Calculated properties

Zn2STe (11-20) surface (R3m), t_film = 8.1 Å by Stillinger-Weber (force field) -> surface formation energy 0.80 J m-2
YAu5 (F-43m), v_Au^0 (6-fold site), 24-atom cell, Y-rich growth conditions by PET-OMAD-S (machine-learned potential) -> defect formation energy -0.22 eV
K2Sn2S5 (C2/c), Se_S (site 1 of 3), 1 out of 20 by DFT-HSE06 -> ΔE_sub 0.00 eV
Ti7Ni6 (R-3m) by SevenNet-l3i5 (machine-learned potential) -> VRH shear modulus G 36.75 GPa, VRH Young's modulus 102.5 GPa, elastic stiffness coefficient c11 244.8 GPa, elastic stiffness coefficient c12 122.0 GPa, elastic stiffness coefficient c13 124.6 GPa, elastic stiffness coefficient c33 219.5 GPa